Computed values

[DFT-r2SCAN] CdGeN2 (cadmium germanium nitride) (I-42d, #122): a-axis lattice constant = 4.920 angstrom, cell parameter along the c axis = 8.624 angstrom
[DFT-PBEsol] PbFe2P4O14 (P-1) (remark: not the ground state): maximum local spin moment = 3.958 Bohr magnetons
[DFT-PBEsol] MgSc3N (P1, #1), O_N (site 2 of 2), 1 in 6: electronic DOS in a window of about ±0.4 eV centered on the Fermi energy = 0.963 states/eV per atom
[DFT-r2SCAN] CrAg7 (Fm-3m, #225), V_Ag (q = 0) (next to 10 Ag and 2 Cr), 32-atom cell: electronic DOS in a window of about ±0.4 eV centered on the Fermi energy = 0.286 states/eV per atom, spin polarization near the Fermi level = -7.05 %, net magnetic moment of the simulation cell (spin only) = 18.47 Bohr magnetons, maximum local spin moment = 4.204 Bohr magnetons
[TM] Nb4VC5, thin film exposing the (110) face, about 9 Å thick ({321} on the underlying cubic axes), with Mo for the outermost Nb: E_vac − EF = 3.98 eV
[DFT-r2SCAN] Ni4Cu3Zn (I4/mmm, #139): a-axis lattice constant = 3.970 angstrom, cell parameter along the c axis = 11.21 angstrom
[DFT (LDA)] NbSn2 (I4/mcm, #140), (1 0 1) surface plane, 8.6 Å film: electronic DOS in a window of about ±0.2 eV centered on the Fermi energy = 0.618 states/eV per atom
[PBEsol+DMFT] HfPtNiIn (F-43m, #216), (1 1 0) surface plane, 4.5 Å film: largest screened d-shell local moment in the paramagnetic phase = 0.049 Bohr magnetons, largest instantaneous d-electron local moment = 1.005 Bohr magnetons, quasiparticle mass enhancement 1/Z = 1.075